Computed values

[transition-state theory on optB88-vdW//r2SCAN+rVV10] Ru(0001) + (2×2)-O_hcp at θ = 1/4, reaction Ru(EtCp)2 → C14H17Ru* + H* (by C-H scission, on the surface's metal atoms; Ru(EtCp)2 = bis(ethylcyclopentadienyl)ruthenium) at a full inhibitor layer of (dimethylamino)trimethylsilane (bound by SiMe3(NMe2) → SiC3H9* + C2H6N*; 1.1 per nm²), less one molecule per cell,, 1.76 nm² cell, gas at 10 Pa (remark: not checked against measurements; with estimated vibrations): Arrhenius activation energy at 250 °C, relative to the adsorbed state = 0.55 eV, log10[k(250 °C)/s⁻¹] for the adsorbed precursor state reacting = 7.8, log k_b (base 10, backward reaction, s⁻¹) at 250 °C = 10.5, decadic logarithm of the reaction probability per incident molecule at 250 °C = 0.0
[transition-state theory on HSE06-D3(BJ)//r2SCAN+rVV10] amorphous HfO₂ with 6.7 OH per 100 Å² of surface, reaction [C2H2N3]* + HfCp(NMe2)3 → NMe2* + [C2H2N3]Hf(C5H5)(NMe2)2* (HfCp(NMe2)3 = (cyclopentadienyl)tris(dimethylamido)hafnium) at a full inhibitor layer of 1,2,4-triazole (bound by triazole + OH* → C2H2N3* + H2O; 4.2 per nm²), 1.19 nm² cell, gas at 10 Pa (remark: not checked against measurements; an unconfirmed saddle; one patch of a glass that a learned potential made; with estimated vibrations): Arrhenius activation energy at 250 °C, relative to the adsorbed state = 2.01 eV, log10[k(250 °C)/s⁻¹] for the adsorbed precursor state reacting = -6.3, log k_b (base 10, backward reaction, s⁻¹) at 250 °C = -2.6, log10 of the gross forward rate per site in s⁻¹ at 250 °C, not corrected for the reverse reaction = -17.8
[transition-state theory on optB88-vdW//r2SCAN+rVV10] bare W(110) surface, reaction Hf(NMe2)4 → C8H23HfN4* + H* (by C-H scission; Hf(NMe2)4 = tetrakis(dimethylamido)hafnium) at a full inhibitor layer of pinacolborane (bound by HBpin → BC6H12O2* + ½ H2; 2.7 per nm²), 1.48 nm² cell, gas at 10 Pa (remark: not checked against measurements; with estimated vibrations): Arrhenius activation energy at 250 °C, relative to the adsorbed state = 2.12 eV, log10[k(250 °C)/s⁻¹] for the adsorbed precursor state reacting = -12.0, decadic logarithm of the reaction probability per incident molecule at 250 °C = -22.7
[transition-state theory on rev-vdW-DF2//r2SCAN+rVV10] clean (100) surface of TiN, reaction [C2H3O2]* + Ru(cymene)(chd) → [C2H3O2]Ru(cymene)* + chd (Ru(cymene)(chd) = (1,3-cyclohexadiene)(p-cymene)ruthenium) at a full inhibitor layer of acetic acid (bound by AcOH → C2H3O2* + ½ H2; 5.6 per nm²), 1.78 nm² cell, gas at 10 Pa (remark: not checked against measurements; from a constrained structure, not a true saddle; its electronic state is in doubt; with estimated vibrations): Arrhenius activation energy at 250 °C, relative to the adsorbed state = 5.19 eV, log10[k(250 °C)/s⁻¹] for the adsorbed precursor state reacting = -37.4, decadic logarithm of the reaction probability per incident molecule at 250 °C = -52.6